DFT results

Formula, Symmetry, System, Functional, Calculated minimum vertical band gap [eV]
TiSi3O8, Cmmm, -, PBEsol0, 4.298
Mg2OS, Pmmn, at 6 GPa, HSE, 4.320